Calculated properties

1. triclinic NbCrPt14 (P-1): r²SCAN V/N 15.3 Å3/atom